DFT results

| Crystal | System | Method | Remark | Shortest S(adsorbate)-C(surface) bond length [angstrom] | Largest Δr(C–H) upon adsorption [angstrom] | Largest Δr(S–C) upon adsorption [angstrom] |
|---|---|---|---|---|---|---|
| EtSH adsorbed on bare diamond(100), with symmetric dimers (2×1) | non-dissociative adsorption, θ = 0.99 nm⁻² | r²SCAN+rVV10 | a lower magnetic state wasn't used; at best metastable, as a reacted form is lower in r2SCAN+rVV10 | 2.36 | 0.021 | -0.020 |